* CuAu-type In0.5Ga0.5As, +1% uniaxial strain parallel to [001]: r2SCAN a-axis length 4.141 Å, cell parameter along the c axis 5.977 Å, ρ_calc 5.417 g/cm^3, ⟨d_NN⟩ 2.521 Å, minimum first-shell coordination distance d_min of In 2.624 Å, largest In–ligand distance in the first coordination shell 2.624 Å
* Hg3Cu (I4/mmm): r2SCAN E_form 0.26 eV atom⁻¹
* tetragonal YSi2, (110) in-plane biaxial strain of -1.5%: HSE06 minimum optical phonon frequency ω_min at the Γ point (imaginary modes negative) 106.6 cm-1
* VHf2WC4 (Pmmm): LDA DOS near E_F (about ±0.2 eV) 0.429 states/eV per atom